Calculated properties

PBEsol gives Ag2GaSn intermetallic (P4/mmm, No. 123) a lowest q = 0 optical phonon frequency ν_opt (minus sign if imaginary) of 53.95 cm^-1. PET-OMat-S+D3(BJ) (machine-learned potential) gives Ga2S2BrI (Pmm2) an arithmetic mean of the Voigt and Reuss shear moduli of 16.34 GPa, a Hill Young's modulus E_H of 40.32 GPa and a VRH Poisson's ratio of 0.234. HSE06 gives Cu5Al (F-43m) (on the lattice of Cu5Sn) a DOS within ~0.2 eV of E_F of 0.358 states/eV per atom. PBEsol gives AlB2 (P6/mmm) (+2.4% uniaxial strain along [11-20]) a lowest q = 0 optical phonon frequency ν_opt (minus sign if imaginary) of 269.6 cm^-1. PBEsol gives Mg5SSe4 (I4/mmm) (+1.5% biaxial strain in the (001) plane, other dimensions held) (remark: without LO-TO splitting) a highest optical phonon frequency at Γ of 318 cm^-1. MACE-MPA-0 (machine-learned potential) predicts that Ti2VMoN2 (titanium vanadium molybdenum nitride) (Imm2, No. 44) (uniaxial [001] strain of -1%) has an E_strained − E_unstrained of 0.392 meV atom⁻¹ and an axial stress under uniaxial loading (tensile positive) of -1.052 GPa. r2SCAN predicts that BaCu2Sn2 (C2/m) has an E_f of -0.38 eV atom⁻¹. AM05 gives W6IrAl intermetallic (Pm-3, No. 200) an E_f of -0.07 eV atom⁻¹.